Simulation summary

Q: What does DFT-LDA give for the (100) surface of Mg2SnSiAs4 (I-4) (9.0 Å film) (remark: doubtful: it includes the strain energy of another functional's geometry)?
A: The γ_surf is 0.89 J m-2.